Simulation summary

Compound & Symmetry & Case & Functional & Remark & Result \\
\hline
yttrium orthovanadate (100) [I4$_1$/amd] covered by bismuth phosphate (10$\bar{1}$0) [P3$_1$21] & - & - & r²SCAN+rVV10 with HSE06 band edges & - & VBO (BiPO$_4$ − YVO$_4$) 0.60 eV; CBO (BiPO$_4$ − YVO$_4$) 1.06 eV \\
Ba6IrF & R-3 & - & r2SCAN meta-GGA & - & size of the Ir NMR quadrupolar coupling C$_Q$ 4.61 MHz; position of the highest-frequency peak in the iridium NQR spectrum 2.31 MHz; principal EFG component V$_{zz}$ at the F site -0.02 ×10²¹ V/m² \\
Nb-Co-Pt compound NbCoPt$_2$ & No. 59 & - & r2SCAN meta-GGA & - & (V$_{xx}$ − V$_{yy}$)/V$_{zz}$ at the Co site 0.51 \\
FeNi12Ga3 & P4/mmm & - & r²SCAN + spin-orbit coupling & - & magnetocrystalline anisotropy constant -0.052 MJ/m³; magnetocrystalline anisotropy energy -0.0095 meV per magnetic atom \\
lanthanum scandium iridium oxide LaScIrO$_6$ & No. 163 & - & r²SCAN + spin-orbit coupling & - & μ$_{orb}$ of Ir (spins ∥ [103]) -0.030 μB; μ$_{orb}$ of O (spins ∥ [103]) 0.011 μB; m$_L$(Ir) with the spin axis along [1 0 −0.09] -0.024 μB; m$_L$(O) with the spin axis along [1 0 −0.09] 0.011 μB \\
Pd3AuSn & Cmcm & 197Au Mössbauer spectrum & r2SCAN meta-GGA & - & quadrupole splitting ΔE$_Q$ of Au -1.62 mm/s; principal EFG component V$_{zz}$ at the Au site -14.7 ×10²¹ V/m²; (V$_{xx}$ − V$_{yy}$)/V$_{zz}$ at the Au site 0.49 \\
Ti3Rh2Pt & P4/mmm & - & r2SCAN meta-GGA & - & principal EFG component V$_{zz}$ at the Pt site -6.35 ×10²¹ V/m²; (V$_{xx}$ − V$_{yy}$)/V$_{zz}$ at the Pt site 0.00 \\
francium copper manganese fluoride FrCuMnF$_6$ & No. 2 & - & r²SCAN+U & - & depth of the other spin channel's band edge below the valence band maximum 0.16 eV; E$_{CBM}$(opposite spin) − E$_{CBM}$ 0.08 eV \\
Y2OS2 & P21/c & N on S's site, site 4e at 0.42 0.22 0.47, in the growth that favours it most & r²SCAN with HSE06 band edges & - & E$_{form}$ (E$_F$ at midgap) 2.09 eV \\
Ca6 Ge2 N1 & No. 14 & - & r2SCAN meta-GGA & - & NN Ca–N separation 2.37 Å; NN Ca–Ge separation 3.00 Å \\
PZT 50/50 (100) [I4mm] [perovskite (110)] covered by yttrium platinum antimonide (110) [F$\bar{4}$3m] & - & - & r²SCAN+rVV10 with HSE06 band edges & this method missed its lab check & CBO (YPtSb − Pb$_2$ZrTiO$_6$) 0.42 eV \\
Sr-Rh-Ir-Ga compound Sr$_2$Rh$_3$IrGa$_4$ & No. 115 & - & r2SCAN meta-GGA & - & principal EFG component V$_{zz}$ at the Ir site 25.4 ×10²¹ V/m²; (V$_{xx}$ − V$_{yy}$)/V$_{zz}$ at the Ir site 0.00 \\
Ti-V-W compound TiV$_6$W$_5$ & No. 71 & - & r2SCAN meta-GGA & - & stiffness coefficient c$_{44}$ 41.6 GPa \\
yttrium indium sulfide YInS$_3$ & No. 11 & - & r²SCAN+rVV10 and r²SCAN & - & e⁻ polaron eff. mass 1.2 m₀ \\
CsTl2HgBr6 & Cm & - & r²SCAN+rVV10 & - & principal EFG component V$_{zz}$ at the Hg site -20.8 ×10²¹ V/m²; (V$_{xx}$ − V$_{yy}$)/V$_{zz}$ at the Hg site 0.01; size of the Hg NMR quadrupolar coupling C$_Q$ 195 MHz; position of the highest-frequency peak in the mercury NQR spectrum 97.4 MHz \\
NbFe2Ni8 & C2/m & - & r²SCAN + spin-orbit coupling & - & magnetocrystalline anisotropy constant 0.23 MJ/m³; magnetocrystalline anisotropy energy 0.022 meV per magnetic atom; anisotropy field 0.64 T; hardness parameter κ 0.60; upper limit of the energy product 160 kJ/m³ \\